DFT results

According to transition-state theory on RPBE//r2SCAN+rVV10, the reaction CH2CH(CH3)2* → H* + CH2C(CH3)2(g) (β-hydride elimination; the group's β H atom goes to a surface Si atom that is two bonds from its site) at the two atoms of one dimer (Si-CH2CH(CH3)2 and Si-H) on otherwise clean silicon (001)-(2×1) surface (2.36 nm² surface cell) (remark: not checked against measurements; a state with two lone dangling bonds may have a lower, spin-polarized form; the products lie above the transition state) has a lg(k/s⁻¹) at 400 °C of 4.9, a lg(k/s⁻¹) at 600 °C of 6.8, a lg(k/s⁻¹) at 800 °C of 8.1 and a lg(k/s⁻¹) at 1000 °C of 8.9. According to transition-state theory on rev-vdW-DF2//r2SCAN+rVV10, the reaction O-Hf(MeCp)2(OMe)* + H2O + H2O → O-Hf(MeCp)2(OH)* + MeOH + H2O (co-reactant's ligand exchange; following O-H* + Hf(MeCp)2Me(OMe) → O-Hf(MeCp)2(OMe)* + CH4; the grafted Hf is bonded to one O of the surface) on low-cristobalite SiO$_2$(101) with 4.9 single silanol groups per square nanometre (1.63 nm² surface cell) (remark: r2SCAN+rVV10 missed its lab check on barriers; a higher saddle may lie on the way; the products lie above the transition state) has a base-10 logarithm of the rate constant (s⁻¹) at 100 °C, with the adsorbed state as the initial state of 1.1, a base-10 logarithm of the rate constant (s⁻¹) at 200 °C, with the adsorbed state as the initial state of 3.2, a base-10 logarithm of the rate constant (s⁻¹) at 300 °C, with the adsorbed state as the initial state of 4.6 and a base-10 logarithm of the rate constant (s⁻¹) at 400 °C, with the adsorbed state as the initial state of 5.6.